Computed values

Q: What does transition-state theory on r²SCAN+rVV10 give for the W monomer on Ta(110) with a quarter of the first-layer atoms replaced by Pd (remark: not checked against measurements; the added element's arrangement is assumed; the prefactor is assumed, and may be tenfold off)?
A: The per-path rate constant for adatom exchange with a surface atom at 25 °C is 0.00010 s⁻¹, the per-path rate constant for adatom exchange with a surface atom at 100 °C is 0.21 s⁻¹, the per-path rate constant for adatom exchange with a surface atom at 250 °C is 1300 s⁻¹ and the per-path rate constant for adatom exchange with a surface atom at 400 °C is 170000 s⁻¹.

Q: What does GGA-PBEsol give for zirconium atoms randomly occupying aluminum lattice sites in Zr<sub>3</sub>Al (Pm-3m) (5.8 defects per 100 lattice sites, i.e. 23% of the Al sublattice)?
A: The closest Al···Al contact is 4.31 angstrom, the closest Al···Zr contact is 2.98 angstrom and the closest Zr···Zr contact is 2.95 angstrom.